Calculated properties

Calculations on CdMg3Zn2Te6 (Cm) with SevenNet-l3i5+D3(BJ) (machine-learned potential) yield a transverse wave speed c$_T$ in a polycrystalline solid of 1.642 km s⁻¹ and a Debye temperature Θ$_D$ from the average sound velocity of 173.8 K.
Calculations on HfZr$_3$Ru$_4$Co$_{16}$ (P-43m, #215) with PET-OMat-S (machine-learned potential) yield a transverse wave speed c$_T$ in a polycrystalline solid of 2.672 km s⁻¹ and a Debye temperature Θ$_D$ from the average sound velocity of 380.1 K.
With MACE-MPA-0+D3(BJ) (machine-learned potential), we obtain for SrCa$_5$Ga$_4$P$_8$ (C2, #5) a transverse wave speed c$_T$ in a polycrystalline solid of 3.091 km s⁻¹ and a Debye temperature Θ$_D$ from the average sound velocity of 364.9 K.
With Stillinger-Weber (force field), we obtain for ZnCdHg2Te4 (P-42m) a transverse wave speed c$_T$ in a polycrystalline solid of 1.574 km s⁻¹ and a Debye temperature Θ$_D$ from the average sound velocity of 164.8 K.
Calculations on Y$_6$AgAuZn$_4$ (I4/mmm, #139) with PET-MAD-S 1.6 (machine-learned potential) yield a transverse wave speed c$_T$ in a polycrystalline solid of 2.210 km s⁻¹ and a Debye temperature Θ$_D$ from the average sound velocity of 258.6 K.
With MACE-MPA-0 (machine-learned potential), we obtain for CGe$_3$ (Pmmn, #59) (remark: doubtful: it relaxed to a cell whose proportions differ from the given one's by over 8%) a transverse wave speed c$_T$ in a polycrystalline solid of 2.530 km s⁻¹ and a Debye temperature Θ$_D$ from the average sound velocity of 330.6 K.
With MACE-MPA-0 (machine-learned potential), we obtain for La2Y2PtCu3 (Pmm2) a transverse wave speed c$_T$ in a polycrystalline solid of 1.627 km s⁻¹ and a Debye temperature Θ$_D$ from the average sound velocity of 189.7 K.
With PBEsol, we obtain for Ti$_4$VGa$_3$ (I4/mcm, #140) a transverse wave speed c$_T$ in a polycrystalline solid of 3.385 km s⁻¹ and a Debye temperature Θ$_D$ from the average sound velocity of 452.7 K.
With PET-OMAD-S (machine-learned potential), we obtain for V3MoGe8 (Immm) a transverse wave speed c$_T$ in a polycrystalline solid of 3.683 km s⁻¹ and a Debye temperature Θ$_D$ from the average sound velocity of 497.6 K.
Calculations on SrCa$_3$Pt$_2$Cu$_2$Al$_8$ (Cm, #8) with PET-OMat-S (machine-learned potential) yield a transverse wave speed c$_T$ in a polycrystalline solid of 2.772 km s⁻¹ and a Debye temperature Θ$_D$ from the average sound velocity of 335.2 K.
Calculations on Ti$_5$NbTa$_2$C$_6$ (Amm2, #38) with PET-OMAD-S (machine-learned potential) yield a transverse wave speed c$_T$ in a polycrystalline solid of 4.051 km s⁻¹ and a Debye temperature Θ$_D$ from the average sound velocity of 592.8 K.
Calculations on Ba$_2$Zn$_2$Se$_3$S (Pm, #6) with MACE-MPA-0 (machine-learned potential) yield a transverse wave speed c$_T$ in a polycrystalline solid of 1.652 km s⁻¹ and a Debye temperature Θ$_D$ from the average sound velocity of 166.1 K.
Calculations on NiPt$_7$Sn$_8$ (P-3m1, #164) with PET-OMat-S (machine-learned potential) yield a transverse wave speed c$_T$ in a polycrystalline solid of 1.805 km s⁻¹ and a Debye temperature Θ$_D$ from the average sound velocity of 221.1 K.
With PET-OMat-S (machine-learned potential), we obtain for MgZn$_7$SeTe$_7$ (Pmm2, #25) a transverse wave speed c$_T$ in a polycrystalline solid of 1.926 km s⁻¹ and a Debye temperature Θ$_D$ from the average sound velocity of 207.9 K.
Calculations on LiCa2Y3S6 (C2/m) with r2SCAN yield a transverse wave speed c$_T$ in a polycrystalline solid of 3.645 km s⁻¹ and a Debye temperature Θ$_D$ from the average sound velocity of 432.4 K.
With r2SCAN, we obtain for Mg$_3$CdSc$_6$Ag$_2$ (I4mm, #107) a transverse wave speed c$_T$ in a polycrystalline solid of 2.914 km s⁻¹ and a Debye temperature Θ$_D$ from the average sound velocity of 345.4 K.
With SevenNet-0 (machine-learned potential), we obtain for FeNi$_5$Pt (Imm2, #44) a transverse wave speed c$_T$ in a polycrystalline solid of 2.465 km s⁻¹ and a Debye temperature Θ$_D$ from the average sound velocity of 364.3 K.
Calculations on NiPt$_3$Si$_8$ (Pm-3m, #221) with MACE-MPA-0 (machine-learned potential) yield a transverse wave speed c$_T$ in a polycrystalline solid of 1.939 km s⁻¹ and a Debye temperature Θ$_D$ from the average sound velocity of 261.1 K.
Calculations on Ta$_6$Nb$_6$PdPt$_3$ (R3, #146) with MACE-MPA-0 (machine-learned potential) yield a transverse wave speed c$_T$ in a polycrystalline solid of 2.455 km s⁻¹ and a Debye temperature Θ$_D$ from the average sound velocity of 316.9 K.
Calculations on Ga$_4$SiGeTe$_2$ (I-4, #82) with PET-OMat-S+D3(BJ) (machine-learned potential) yield a transverse wave speed c$_T$ in a polycrystalline solid of 2.366 km s⁻¹ and a Debye temperature Θ$_D$ from the average sound velocity of 263.9 K.
With MACE-MPA-0 (machine-learned potential), we obtain for MnAgIn$_2$SeS$_3$ (Cm, #8) a transverse wave speed c$_T$ in a polycrystalline solid of 1.536 km s⁻¹ and a Debye temperature Θ$_D$ from the average sound velocity of 174.8 K.
Calculations on Zr$_6$C$_3$N (C2, #5) with r2SCAN yield a transverse wave speed c$_T$ in a polycrystalline solid of 4.226 km s⁻¹ and a Debye temperature Θ$_D$ from the average sound velocity of 558.7 K.
With PET-MAD-S 1.6 (machine-learned potential), we obtain for Li$_4$Sr$_4$BiSb$_3$ (I4mm, #107) a transverse wave speed c$_T$ in a polycrystalline solid of 2.405 km s⁻¹ and a Debye temperature Θ$_D$ from the average sound velocity of 259.6 K.
Calculations on Fe$_2$Ru$_3$CoAl$_6$ (Amm2, #38) with PET-OMat-S (machine-learned potential) yield a transverse wave speed c$_T$ in a polycrystalline solid of 3.402 km s⁻¹ and a Debye temperature Θ$_D$ from the average sound velocity of 484.1 K.
Calculations on NaAg$_3$ZrSe$_3$S (R3m, #160) with MACE-MPA-0 (machine-learned potential) yield a transverse wave speed c$_T$ in a polycrystalline solid of 1.463 km s⁻¹ and a Debye temperature Θ$_D$ from the average sound velocity of 161.6 K.
With SevenNet-0 (machine-learned potential), we obtain for MnFeCo$_4$Ni$_4$ (Pmm2, #25) a transverse wave speed c$_T$ in a polycrystalline solid of 2.677 km s⁻¹ and a Debye temperature Θ$_D$ from the average sound velocity of 404.0 K.
Calculations on Mn4Co8ZnIn3 (Pm-3m) with LDA yield a transverse wave speed c$_T$ in a polycrystalline solid of 2.870 km s⁻¹ and a Debye temperature Θ$_D$ from the average sound velocity of 420.2 K.
With PBEsol, we obtain for Ni$_8$B$_3$C (P422, #89) a transverse wave speed c$_T$ in a polycrystalline solid of 3.334 km s⁻¹ and a Debye temperature Θ$_D$ from the average sound velocity of 548.0 K.
With PBEsol, we obtain for Hf$_4$Ta$_3$NbN$_4$ (I4mm, #107) a transverse wave speed c$_T$ in a polycrystalline solid of 2.818 km s⁻¹ and a Debye temperature Θ$_D$ from the average sound velocity of 390.1 K.
Calculations on CoPd$_2$Se$_4$ (C2/m, #12) with PET-OMat-S (machine-learned potential) yield a transverse wave speed c$_T$ in a polycrystalline solid of 1.875 km s⁻¹ and a Debye temperature Θ$_D$ from the average sound velocity of 238.5 K.
Calculations on La$_5$ScAs$_2$S (Cm, #8) with r2SCAN yield a transverse wave speed c$_T$ in a polycrystalline solid of 1.943 km s⁻¹ and a Debye temperature Θ$_D$ from the average sound velocity of 209.8 K.
Calculations on ScTi3Co4Ni4 (Cm) with SevenNet-l3i5 (machine-learned potential) yield a transverse wave speed c$_T$ in a polycrystalline solid of 2.887 km s⁻¹ and a Debye temperature Θ$_D$ from the average sound velocity of 414.5 K.